Relaxed structures from a DFT study of an As vacancy near the interface of Al2O3 on Ga-terminated GaAs(001)

They can include metastable forms and reference structures, such as a clean host or a free molecule. Learned potentials proposed many of the starting structures, and made any amorphous part.

A periodic cell (Al56As47Ga56H2O95, charge -1), relaxed in r2SCAN:
256
Lattice="11.3358 0 0 0 11.3358 0 -0.0466 0.1965 31.2178" pbc="T T T"
O 1.729 4.093 0.238
Ga 8.644 8.693 0.16
Ga 2.562 8.819 0.235
Ga 8.146 2.736 0.274
Ga 5.773 5.494 0.335
Ga 0.107 11.248 0.315
Ga 5.248 0.467 0.488
Ga 2.84 2.899 0.983
As 9.791 4.289 1.385
As 1.238 7.152 1.476
As 7.036 7.261 1.486
As 4.077 10.055 1.706
As 9.863 10.053 1.741
As 1.305 1.332 1.909
As 6.935 1.452 1.881
As 4.34 4.435 1.964
Ga 8.423 5.727 2.926
Ga 11.181 2.952 3.003
Ga 5.572 8.594 3.008
Ga 2.657 5.832 3.052
Ga 11.257 8.522 3.061
Ga 8.404 0.024 3.211
Ga 5.66 2.951 3.345
Ga 2.741 11.337 3.299
As 9.797 1.549 4.508
As 1.281 4.337 4.457
As 9.804 7.11 4.451
As 4.121 7.222 4.468
As 6.945 9.938 4.542
As 4.151 1.494 4.619
As 7.092 4.423 4.575
As 1.276 9.916 4.588
Ga 11.194 0.079 5.925
Ga 11.212 5.726 5.922
Ga 5.54 5.79 5.907
Ga 8.383 8.506 5.928
Ga 5.556 0.053 6.002
Ga 2.676 2.925 5.956
Ga 8.421 2.932 5.989
Ga 2.733 8.565 5.989
As 4.131 4.353 7.319
As 9.777 9.978 7.318
As 1.255 1.488 7.363
As 6.981 1.497 7.361
As 9.821 4.328 7.397
As 1.291 7.143 7.351
As 6.948 7.144 7.385
As 4.111 9.997 7.411
Ga 2.647 0.067 8.818
Ga 5.527 2.912 8.754
Ga 11.183 2.88 8.828
Ga 2.715 5.743 8.767
Ga 8.359 5.702 8.819
Ga 5.55 8.589 8.816
Ga 11.2 8.576 8.763
Ga 8.378 11.388 8.774
As 9.767 1.433 10.241
As 4.087 1.516 10.153
As 6.953 4.247 10.233
As 1.293 4.325 10.159
As 4.1 7.173 10.192
As 9.783 7.164 10.173
As 1.201 9.998 10.246
As 6.977 10.006 10.203
Ga 5.505 0.106 11.559
Ga 2.66 2.906 11.593
Ga 5.538 5.742 11.574
Ga 11.208 5.733 11.569
Ga 2.651 8.575 11.629
Ga 8.443 8.615 11.638
Ga 8.312 2.756 11.721
Ga 11.091 11.36 11.781
As 9.84 4.244 12.95
As 4.061 4.372 12.943
As 6.949 7.189 12.933
As 4.117 10.017 12.94
As 1.278 1.516 13.053
As 1.226 7.142 13.05
As 6.816 1.36 13.187
As 9.562 10.057 13.266
Ga 8.393 5.711 14.199
Ga 2.821 0.161 14.396
Ga 5.38 2.955 14.389
Ga 2.763 5.795 14.433
Ga 11.242 8.724 14.426
Ga 5.727 8.797 14.383
Ga 11.182 2.9 14.533
Ga 7.2 10.828 14.966
As 6.956 4.401 15.587
As 9.713 1.341 15.727
As 9.892 6.968 15.74
As 4.122 7.335 15.748
As 1.516 10.014 15.779
As 1.392 4.304 15.913
As 4.07 1.618 15.983
Ga 8.31 2.906 16.892
Ga 0.133 0.25 16.986
Ga 6.032 0.465 17.048
Ga 5.582 5.854 16.955
Ga 0.275 5.946 17.306
Ga 8.468 7.388 17.534
Ga 2.743 8.566 17.537
Ga 2.389 2.717 17.582
O 6.975 1.911 17.929
O 6.726 7.146 17.932
O 1.004 7.648 17.879
H 4.971 4.875 18.031
O 1.276 1.258 18.2
O 11.211 10.374 18.446
O 8.754 3.782 18.462
O 4.994 11.149 18.53
O 4.386 8.348 18.606
Al 11.248 8.67 18.831
O -0.015 5.096 18.932
O 2.85 3.892 18.986
O 9.605 7.833 18.956
O 2.403 10.015 19.151
Al 7.598 2.502 19.501
Al 5.88 7.623 19.53
Al 1.178 11.295 19.515
Al 10.09 3.904 19.68
Al 4.094 9.742 19.687
Al 5.332 0.774 19.921
Al 4.434 4.041 20.041
O 6.436 3.817 20.102
Al 1.449 4.746 20.118
O 5.003 6.083 20.241
O 7.016 0.757 20.297
O 9.185 2.349 20.308
O 1.944 6.598 20.285
O 0.392 3.18 20.372
O 7.422 6.919 20.378
O 6.166 9.284 20.43
O 4.434 2.199 20.549
Al 8.957 7.676 20.647
O 0.098 8.624 20.618
Al 7.281 5.222 20.825
O 10.963 11.323 20.769
O 9.106 4.943 20.884
O 1.934 0.882 20.995
Al 3.533 6.72 21.016
O 4.399 11.015 21.048
O 3.89 8.47 21.114
O 8.825 9.381 21.086
Al 7.404 10.513 21.178
Al 9.787 1.155 21.343
O 3.156 4.645 21.257
Al 0.658 7.083 21.424
Al 10.489 9.833 21.576
Al 3.525 1.126 21.688
Al 0.963 2.196 21.675
O 0.378 5.309 21.675
O 9.953 7.155 22.088
O 8.626 0.259 22.224
Al 5.087 9.283 22.186
Al 10.06 5.269 22.411
O 6.816 5.237 22.543
O 10.815 1.853 22.629
O 2.16 2.806 22.838
O 6.524 10.34 22.818
O 3.584 6.585 22.891
Al 2.995 4.498 23.016
O 1.103 7.696 23.038
O 6.081 7.885 23.017
O 6.716 2.136 23.248
O 9.069 3.869 23.329
Al 5.42 6.202 23.308
O 10.799 9.717 23.319
O 4.037 0.861 23.37
Al 7.278 3.816 23.514
O 4.655 4.399 23.597
O 3.772 9.435 23.553
Al 7.698 0.363 23.739
Al 10.704 7.634 23.831
Al 2.703 7.946 23.79
Al 9.885 2.463 24.005
O 10.681 5.839 24.049
Al 7.167 8.881 24.077
Al 5.36 1.636 24.236
O 1.536 0.714 24.271
Al 3.115 10.924 24.4
Al 0.421 10.696 24.467
Al 1.57 2.611 24.604
O 2.065 4.484 24.57
O 8.276 10.207 24.567
O 8.803 7.824 24.685
O 8.79 1.41 24.84
O 11.188 3.098 24.978
O 1.81 9.707 24.989
O 5.314 6.306 25.065
O 6.444 0.518 25.188
O 6.831 4.225 25.158
Al 5.017 4.472 25.382
Al 10.895 4.815 25.418
O 4.683 2.66 25.477
O 2.374 7.211 25.477
Al 9.515 9.401 25.498
O 11.057 8.198 25.568
O 6.13 8.974 25.608
O 10.646 10.797 25.822
O 4.012 11.419 25.89
Al 2.272 5.489 26.027
Al 1.372 8.492 26.215
O 9.406 5.14 26.339
Al 5.865 7.352 26.33
Al 7.81 1.166 26.409
O 2.047 2.324 26.369
Al 5.661 10.546 26.35
Al 8.971 7.116 26.497
Al 3.72 1.744 26.579
O 3.785 4.878 26.645
Al 7.614 4.583 26.717
O 0.651 5.252 26.752
O 7.349 6.521 26.811
O 7.936 2.795 27.041
O 8.895 8.932 27.089
O 4.631 7.251 27.583
Al 10.554 11.104 27.551
O 6.691 11.506 27.598
O 2.097 9.041 27.748
O 9.088 0.697 27.797
Al 0.874 2.319 27.76
O 6.069 4.539 27.805
O 4.826 9.859 27.824
O 0.713 0.575 28.018
O 10.682 3.175 27.99
O 9.952 6.934 27.992
Al 10.405 5.191 28.105
O 4.357 1.688 28.199
Al 4.525 5.552 28.26
Al 9.023 2.663 28.434
Al 3.752 8.553 28.383
O 11.014 9.718 28.515
O 8.638 4.526 28.76
Al 9.662 8.564 28.765
Al 4.832 11.326 28.761
Al 1.43 10.368 28.92
O 1.872 2.86 29.106
O 3.038 5.407 29.104
Al 7.693 11.462 29.212
Al 6.958 4.866 29.301
O 3.028 11.307 29.284
Al 3.142 1.735 29.52
O 0.102 5.362 29.583
O 5.686 6.041 29.737
O 8.418 9.845 29.703
Al 1.719 4.596 29.785
O 8.281 1.851 29.874
O 3.509 8.498 30.06
O 6.006 11.455 30.076
H 10.752 0.938 30.387
O 9.773 7.729 30.466
O 1.173 10.152 30.702
O 6.884 4.213 30.926
O 3.933 1.979 31.05
Ga 10.847 6.261 31.146

A periodic cell (Al56As47Ga56H2O95, charge +3), relaxed in r2SCAN:
256
Lattice="11.3358 0 0 0 11.3358 0 -0.0466 0.1965 31.2178" pbc="T T T"
Ga 8.653 8.697 0.17
Ga 8.16 2.737 0.261
O 1.743 4.106 0.282
Ga 5.782 5.492 0.328
Ga 2.571 8.816 0.25
Ga 0.119 11.249 0.309
Ga 5.272 0.469 0.505
Ga 2.864 2.904 0.997
As 9.807 4.288 1.381
As 1.253 7.147 1.475
As 7.05 7.262 1.475
As 4.098 10.056 1.708
As 9.887 10.059 1.739
As 1.327 1.331 1.903
As 6.967 1.46 1.881
As 4.368 4.442 1.964
Ga 8.45 5.741 2.887
Ga 11.217 2.967 2.961
Ga 2.686 5.842 3.014
Ga 11.29 8.535 3.03
Ga 5.601 8.6 2.978
Ga 8.449 0.045 3.182
Ga 5.705 2.967 3.317
Ga 2.776 11.348 3.277
As 1.323 4.346 4.426
As 9.841 7.124 4.419
As 4.156 7.224 4.444
As 9.847 1.565 4.489
As 6.992 9.955 4.504
As 4.198 1.509 4.589
As 7.135 4.438 4.55
As 1.316 9.924 4.563
Ga 5.585 5.801 5.848
Ga 5.622 0.074 5.93
Ga 11.259 0.102 5.867
Ga 2.732 2.948 5.889
Ga 8.478 2.961 5.932
Ga 11.264 5.75 5.852
Ga 8.436 8.535 5.856
Ga 2.778 8.575 5.933
As 1.336 1.505 7.316
As 7.038 1.525 7.313
As 4.183 4.366 7.282
As 9.885 4.359 7.344
As 1.343 7.153 7.315
As 7.001 7.174 7.316
As 4.185 10.01 7.338
As 9.847 9.995 7.269
Ga 2.766 0.093 8.711
Ga 8.467 0.095 8.666
Ga 5.585 2.93 8.679
Ga 11.276 2.925 8.722
Ga 2.774 5.756 8.699
Ga 8.433 5.764 8.7
Ga 5.596 8.593 8.714
Ga 11.263 8.596 8.687
As 4.182 1.514 10.127
As 9.859 1.486 10.141
As 1.365 4.342 10.117
As 7.011 4.34 10.118
As 4.162 7.195 10.143
As 9.845 7.187 10.13
As 1.344 10.004 10.146
As 7.05 10.028 10.086
Ga 5.636 0.078 11.46
Ga 11.31 0.115 11.549
Ga 2.747 2.918 11.508
Ga 8.428 2.913 11.5
Ga 5.595 5.769 11.49
Ga 11.29 5.769 11.49
Ga 8.432 8.633 11.493
Ga 2.72 8.571 11.572
As 9.907 4.303 12.882
As 4.138 4.372 12.88
As 7.038 7.214 12.927
As 4.223 10.049 12.925
As 1.374 1.534 13.008
As 6.947 1.522 12.971
As 1.301 7.125 13.03
As 9.901 9.962 12.987
Ga 8.726 0.376 14.092
Ga 8.499 5.737 14.192
Ga 5.231 8.249 14.157
Ga 5.513 3.023 14.31
Ga 2.844 0.113 14.357
Ga 11.297 2.99 14.405
Ga 2.769 5.69 14.396
Ga 0.026 8.648 14.484
As 6.994 4.474 15.544
As 3.996 1.773 15.823
As 9.874 7.012 15.787
As 1.61 9.979 15.805
As 9.878 1.518 15.856
As 1.371 4.309 15.947
As 3.968 7.2 15.885
Ga 8.257 3.006 16.896
Ga 0.225 0.154 17.009
Ga 5.568 5.801 17.003
Ga 0.245 5.981 17.339
Ga 5.529 0.931 17.352
Ga 8.403 7.326 17.606
Ga 2.274 2.761 17.689
Ga 2.627 8.671 17.778
O 7.012 1.886 17.88
O 6.644 7.129 17.944
O 0.937 7.69 17.922
H 4.983 4.727 17.963
O 1.26 1.228 18.212
O 8.738 3.818 18.44
O 11.184 10.35 18.441
O 4.321 8.442 18.605
O 4.769 11.4 18.727
O 11.298 5.101 18.925
Al 11.141 8.657 18.898
O 2.841 3.893 19.035
O 9.529 7.788 18.998
O 2.358 10.003 19.253
Al 7.535 2.456 19.551
Al 5.788 7.647 19.577
Al 1.11 11.285 19.618
Al 10.051 3.92 19.698
Al 4.091 9.768 19.835
O 6.386 3.793 20.082
Al 5.211 0.832 20.24
Al 4.374 4.064 20.159
Al 1.387 4.791 20.19
O 4.89 6.032 20.198
O 6.931 0.812 20.314
O 9.157 2.333 20.263
O 1.893 6.644 20.33
O 6.113 9.383 20.28
O 0.358 3.196 20.359
O 7.313 6.917 20.403
Al 8.869 7.641 20.71
O 0.018 8.632 20.659
O 4.348 2.271 20.793
Al 7.222 5.203 20.84
O 10.887 11.296 20.756
O 9.045 4.954 20.871
O 1.853 0.897 21.018
Al 3.479 6.692 21.096
O 3.981 8.424 21.147
O 8.746 9.353 21.091
Al 7.34 10.496 21.175
O 4.268 11.024 21.218
Al 9.736 1.153 21.345
O 3.055 4.677 21.321
Al 0.587 7.098 21.477
Al 10.389 9.836 21.633
Al 0.896 2.226 21.689
O 0.292 5.316 21.659
Al 3.349 1.218 21.909
O 9.884 7.138 22.126
O 8.58 0.23 22.198
Al 9.99 5.252 22.444
Al 5.017 9.279 22.368
O 6.752 5.207 22.543
O 10.76 1.864 22.612
O 2.188 2.715 22.835
O 6.463 10.347 22.792
O 3.557 6.582 22.95
Al 2.985 4.47 23.088
O 1.055 7.672 23.082
O 6.065 7.87 23.059
O 6.665 2.101 23.263
O 9.017 3.84 23.307
O 10.767 9.704 23.344
Al 5.391 6.181 23.382
O 3.992 0.824 23.504
Al 7.224 3.783 23.531
O 3.711 9.39 23.643
Al 7.663 0.31 23.749
O 4.635 4.384 23.651
Al 10.652 7.595 23.892
Al 2.634 7.91 23.888
Al 9.837 2.445 24.02
O 10.652 5.796 24.06
Al 7.185 8.78 24.158
O 1.493 0.676 24.305
Al 5.352 1.591 24.311
O 8.266 10.146 24.534
Al 0.383 10.655 24.515
Al 3.075 10.887 24.52
O 2.019 4.424 24.588
Al 1.539 2.553 24.661
O 8.774 7.772 24.719
O 8.761 1.361 24.828
O 11.155 3.063 24.976
O 5.306 6.284 25.123
O 1.764 9.667 25.064
O 6.438 0.456 25.21
O 6.831 4.215 25.17
Al 10.871 4.779 25.442
O 4.7 2.633 25.541
Al 5.027 4.441 25.46
O 2.311 7.163 25.534
Al 9.481 9.377 25.546
O 11.015 8.17 25.607
O 6.128 8.936 25.651
O 10.599 10.775 25.853
O 3.997 11.386 25.979
Al 2.238 5.436 26.071
O 9.389 5.124 26.349
Al 1.322 8.45 26.301
Al 7.801 1.13 26.43
O 2.038 2.295 26.407
Al 5.856 7.324 26.399
Al 5.659 10.505 26.41
Al 8.957 7.077 26.548
Al 3.719 1.729 26.642
Al 7.614 4.553 26.741
O 3.751 4.835 26.668
O 0.62 5.206 26.776
O 7.337 6.489 26.865
O 7.932 2.764 27.033
O 8.857 8.893 27.12
O 4.599 7.216 27.611
Al 10.547 11.091 27.585
O 6.695 11.479 27.619
O 9.082 0.682 27.816
Al 0.867 2.294 27.811
O 6.034 4.503 27.791
O 2.095 9.005 27.803
O 4.836 9.818 27.88
O 0.713 0.548 28.043
O 10.673 3.151 28.009
O 9.956 6.907 28.023
Al 10.396 5.158 28.13
O 4.357 1.666 28.256
Al 4.487 5.52 28.282
Al 9.013 2.633 28.435
Al 3.751 8.518 28.434
O 11.012 9.685 28.514
O 8.608 4.497 28.741
Al 9.656 8.542 28.789
Al 4.815 11.292 28.809
Al 1.426 10.346 28.943
O 2.99 5.401 29.105
O 1.862 2.833 29.158
Al 7.688 11.446 29.235
Al 6.931 4.836 29.291
O 3.021 11.281 29.33
Al 3.138 1.712 29.567
O 0.081 5.325 29.614
O 5.657 6.003 29.734
O 8.428 9.836 29.723
Al 1.703 4.576 29.82
O 8.279 1.839 29.887
O 3.545 8.468 30.115
O 6.012 11.436 30.104
H 10.764 0.948 30.39
O 9.779 7.722 30.491
O 1.163 10.126 30.721
O 6.899 4.218 30.934
O 3.949 1.972 31.084
Ga 10.847 6.26 31.152

A periodic cell (Al56As47Ga56H2O95, charge +2, net moment 1 μB), relaxed in r2SCAN:
256
Lattice="11.3358 0 0 0 11.3358 0 -0.0466 0.1965 31.2178" pbc="T T T"
Ga 8.654 8.7 0.164
Ga 2.571 8.821 0.241
Ga 8.157 2.743 0.262
O 1.732 4.101 0.269
Ga 5.781 5.503 0.325
Ga 0.121 11.254 0.308
Ga 5.266 0.473 0.496
Ga 2.858 2.907 0.988
As 9.805 4.295 1.381
As 1.251 7.155 1.473
As 7.049 7.27 1.48
As 4.094 10.061 1.707
As 9.883 10.064 1.737
As 1.324 1.336 1.906
As 6.959 1.465 1.879
As 4.361 4.448 1.958
Ga 8.446 5.745 2.896
Ga 11.211 2.971 2.97
Ga 2.681 5.846 3.021
Ga 11.284 8.539 3.035
Ga 5.596 8.606 2.987
Ga 8.441 0.049 3.186
Ga 5.694 2.972 3.32
Ga 2.771 11.352 3.283
As 1.314 4.353 4.435
As 9.834 7.129 4.429
As 9.837 1.57 4.495
As 4.149 7.231 4.451
As 6.984 9.962 4.515
As 4.189 1.514 4.598
As 7.125 4.442 4.556
As 1.308 9.929 4.57
Ga 5.61 0.079 5.95
Ga 11.248 0.106 5.882
Ga 2.721 2.953 5.906
Ga 8.465 2.963 5.946
Ga 5.575 5.806 5.863
Ga 11.254 5.754 5.87
Ga 8.426 8.54 5.873
Ga 2.768 8.58 5.948
As 1.321 1.51 7.331
As 7.026 1.531 7.331
As 4.171 4.373 7.297
As 1.331 7.16 7.331
As 6.988 7.179 7.331
As 9.835 10.001 7.285
As 9.871 4.362 7.359
As 4.17 10.013 7.357
Ga 2.747 0.098 8.739
Ga 8.453 0.098 8.694
Ga 5.571 2.936 8.705
Ga 11.257 2.926 8.748
Ga 2.761 5.764 8.723
Ga 8.415 5.767 8.725
Ga 5.582 8.596 8.742
Ga 11.25 8.604 8.712
As 4.169 1.517 10.147
As 1.35 4.345 10.132
As 6.994 4.344 10.144
As 9.827 7.194 10.147
As 7.033 10.033 10.111
As 9.839 1.49 10.17
As 4.147 7.199 10.172
As 1.32 10.014 10.174
Ga 5.624 0.086 11.498
Ga 2.728 2.92 11.535
Ga 8.399 2.908 11.541
Ga 5.572 5.764 11.532
Ga 11.272 5.773 11.509
Ga 8.417 8.637 11.526
Ga 11.28 0.119 11.599
Ga 2.709 8.589 11.603
As 9.887 4.309 12.896
As 4.123 4.356 12.917
As 1.361 1.538 13.032
As 6.914 1.534 13.012
As 1.285 7.136 13.037
As 7.014 7.221 12.952
As 9.854 9.977 13.03
As 4.192 10.08 12.957
Ga 8.624 0.336 14.205
Ga 8.471 5.732 14.214
Ga 5.226 8.296 14.192
Ga 2.865 0.188 14.429
Ga 5.436 2.979 14.399
Ga 11.282 2.997 14.421
Ga 2.741 5.688 14.405
Ga 0.003 8.654 14.493
As 6.977 4.449 15.554
As 9.876 7 15.785
As 1.602 9.984 15.791
As 9.873 1.533 15.867
As 3.961 7.189 15.886
As 4.09 1.664 15.983
As 1.383 4.291 15.953
Ga 8.214 2.97 16.93
Ga 0.219 0.158 17.004
Ga 5.575 5.798 17.002
Ga 5.867 0.446 17.201
Ga 0.251 5.96 17.335
Ga 8.403 7.36 17.587
Ga 2.368 2.706 17.653
Ga 2.636 8.651 17.743
O 7 1.865 17.904
O 6.651 7.13 17.939
O 0.936 7.678 17.907
H 4.98 4.749 17.986
O 1.265 1.222 18.206
O 8.737 3.834 18.438
O 11.176 10.351 18.438
O 4.327 8.403 18.599
O 4.813 11.266 18.664
O 11.294 5.097 18.929
Al 11.152 8.656 18.882
O 2.837 3.889 19.009
O 9.531 7.805 18.988
O 2.352 9.989 19.222
Al 7.522 2.436 19.544
Al 5.797 7.625 19.569
Al 1.117 11.281 19.593
Al 10.048 3.907 19.686
Al 4.092 9.765 19.779
Al 5.209 0.809 20.107
O 6.39 3.79 20.09
Al 4.382 4.053 20.117
Al 1.394 4.768 20.165
O 4.903 6.042 20.198
O 6.923 0.783 20.314
O 9.149 2.322 20.255
O 1.889 6.624 20.308
O 0.355 3.181 20.357
O 7.335 6.901 20.39
O 6.106 9.333 20.356
O 0.027 8.626 20.647
O 4.351 2.244 20.703
Al 8.876 7.649 20.696
Al 7.243 5.19 20.833
O 10.895 11.295 20.755
O 9.061 4.935 20.878
O 1.864 0.882 21.01
Al 3.476 6.696 21.065
O 3.924 8.434 21.127
O 8.752 9.358 21.099
Al 7.341 10.502 21.186
O 4.293 11.023 21.169
Al 9.742 1.151 21.337
O 3.071 4.663 21.292
Al 0.593 7.085 21.46
Al 10.405 9.83 21.619
Al 0.909 2.213 21.681
O 0.314 5.302 21.666
Al 3.394 1.187 21.843
O 9.897 7.134 22.109
O 8.579 0.243 22.202
Al 5.026 9.277 22.29
Al 10.007 5.248 22.435
O 6.769 5.21 22.538
O 10.767 1.858 22.609
O 2.183 2.731 22.826
O 6.476 10.331 22.814
O 3.555 6.575 22.924
O 6.06 7.87 23.032
Al 2.983 4.474 23.057
O 1.058 7.676 23.065
O 6.678 2.107 23.259
O 9.027 3.845 23.316
Al 5.395 6.186 23.349
O 10.768 9.707 23.337
O 4.002 0.831 23.465
Al 7.235 3.79 23.525
O 4.637 4.384 23.623
O 3.723 9.399 23.605
Al 7.671 0.334 23.75
Al 2.648 7.917 23.849
Al 10.657 7.603 23.875
Al 9.85 2.448 24.014
O 10.655 5.805 24.056
Al 7.162 8.83 24.113
O 1.501 0.683 24.291
Al 5.349 1.603 24.287
O 8.264 10.171 24.544
Al 0.391 10.664 24.5
Al 3.086 10.891 24.479
Al 1.55 2.564 24.638
O 2.034 4.434 24.576
O 8.781 7.794 24.7
O 8.768 1.379 24.835
O 11.166 3.071 24.97
O 1.775 9.675 25.038
O 5.3 6.288 25.095
O 6.436 0.479 25.207
O 6.821 4.213 25.165
Al 5.013 4.449 25.424
Al 10.874 4.785 25.434
O 4.685 2.641 25.516
O 2.327 7.173 25.508
Al 9.484 9.384 25.527
O 11.023 8.175 25.596
O 6.121 8.949 25.628
O 10.61 10.78 25.843
O 3.998 11.392 25.95
Al 2.246 5.448 26.048
O 9.39 5.126 26.346
Al 1.335 8.458 26.271
Al 7.799 1.144 26.426
O 2.037 2.301 26.392
Al 5.854 7.332 26.365
Al 5.657 10.516 26.389
Al 8.958 7.09 26.526
Al 3.715 1.73 26.619
Al 7.606 4.563 26.728
O 3.76 4.849 26.659
O 0.629 5.218 26.764
O 7.337 6.498 26.836
O 7.931 2.776 27.038
O 8.864 8.905 27.108
O 4.608 7.226 27.597
Al 10.546 11.094 27.573
O 6.689 11.488 27.615
O 9.08 0.686 27.812
Al 0.868 2.301 27.793
O 6.048 4.516 27.803
O 2.094 9.013 27.783
O 4.834 9.829 27.862
O 0.711 0.555 28.035
O 10.676 3.159 28.002
O 9.949 6.914 28.011
Al 10.397 5.169 28.12
O 4.357 1.673 28.234
Al 4.505 5.53 28.273
Al 9.016 2.646 28.436
Al 3.752 8.528 28.415
O 11.011 9.695 28.515
O 8.624 4.507 28.756
Al 9.656 8.548 28.777
Al 4.825 11.304 28.789
Al 1.427 10.353 28.931
O 1.864 2.84 29.141
O 3.022 5.391 29.12
Al 7.691 11.453 29.226
Al 6.947 4.853 29.296
O 3.026 11.289 29.313
Al 3.141 1.719 29.548
O 0.094 5.342 29.6
O 5.679 6.03 29.733
O 8.425 9.841 29.718
Al 1.711 4.58 29.808
O 8.281 1.845 29.885
O 3.534 8.476 30.096
O 6.011 11.445 30.096
H 10.764 0.955 30.391
O 9.779 7.726 30.482
O 1.168 10.138 30.714
O 6.895 4.224 30.934
O 3.943 1.976 31.071
Ga 10.85 6.264 31.144
